{"compound": "(20-21) Fe6Ge6Sc surface", "space_group": "P6/mmm", "method": "r2SCAN", "surface energy [J/m²]": 1.5}
{"compound": "(412) PtSiSr surface", "space_group": "P2_13", "method": "r²SCAN+rVV10", "surface energy [J/m²]": 1.4}
{"compound": "(001) Nb2O6RbSr surface", "space_group": "P4/mmm", "method": "r2SCAN", "surface energy [J/m²]": 1.1}
{"compound": "LiFe6Ge4", "space_group": "R-3m", "system": "(10-11) surface", "method": "r2SCAN", "surface energy [J/m²]": 1.3}
{"compound": "(116) Al5NbNi2 surface", "space_group": "I4/mmm", "system": "no spin", "method": "r²SCAN+rVV10", "surface energy [J/m²]": 2.0}
{"compound": "(010) orthorhombic CaMnO3 surface", "method": "r²SCAN+U+rVV10", "remark": "may be polar", "surface energy [J/m²]": 1.7}
{"compound": "(0001) 1T-SiTe2 surface", "space_group": "P-3m1", "method": "r²SCAN+rVV10", "surface energy [J/m²]": 0.2}
{"compound": "(010) CdCu2S3SeSi surface", "space_group": "Pmn2_1", "method": "r2SCAN", "surface energy [J/m²]": 0.2}
{"compound": "Nb2Ru6B", "space_group": "Fm-3m", "system": "(100) surface", "method": "r2SCAN", "surface energy [J/m²]": 3.0}
{"compound": "(100) Bi3La4Te surface", "space_group": "I4/mmm", "method": "r²SCAN+rVV10", "surface energy [J/m²]": 0.6}
{"compound": "(116) InScZr2 surface", "space_group": "I4/mmm", "method": "PBEsol", "surface energy [J/m²]": 1.7}
{"compound": "(101) In2P4SnZn surface", "space_group": "I-42m", "method": "r²SCAN+rVV10", "surface energy [J/m²]": 1.0}
{"compound": "HfGeTe", "space_group": "P4/nmm", "system": "(001) surface", "method": "r²SCAN+rVV10", "surface energy [J/m²]": 0.3}
{"compound": "(11-20) CSb3Zr5 surface", "space_group": "P6_3/mcm", "method": "r2SCAN", "surface energy [J/m²]": 1.2}
{"compound": "(001) SnTa2 surface", "space_group": "I4/mmm", "method": "r²SCAN+rVV10", "surface energy [J/m²]": 2.2}
{"compound": "(110) AsCu3Se4 surface", "space_group": "I-42m", "method": "r2SCAN", "surface energy [J/m²]": 0.3}